DFT results

| crystal | case | method | remark | VBM depth below vacuum [eV] |
|---|---|---|---|---|
| MoTe<sub>2</sub> | isolated sheet, -1% in-plane biaxial strain | DFT-PBE | - | 4.79 |
| SnYSbS<sub>4</sub> | isolated sheet | HSEsol | doubtful | 6.04 |
| AsSbSeTe<sub>2</sub> | isolated sheet, +6% in-plane biaxial strain | DFT-PBEsol | - | 5.31 |
| HfSSe | isolated sheet | HSEsol | - | 6.31 |
| HgCdBr<sub>4</sub> | isolated sheet, uniaxial strain ε<sub>yy</sub> = +1.6%, y in-plane and ⊥ shortest lattice vector | PBE+D3(BJ) | - | 7.05 |
| HgSnSe<sub>2</sub> | isolated sheet | HSE06@PBE | doubtful | 6.02 |
| Bi<sub>2</sub>S<sub>3</sub> | isolated sheet, +2% in-plane biaxial strain | PBEsol+D3(BJ) | - | 5.90 |
| MoS<sub>2</sub> | isolated sheet, +3% uniaxial strain along the shortest lattice vector | DFT-PBEsol | - | 5.96 |